Calculated properties

Crystal; Space group; Method; Volume [Å³ per atom]
Al₂InSb₃; C2, monoclinic; r2SCAN meta-GGA; 31.3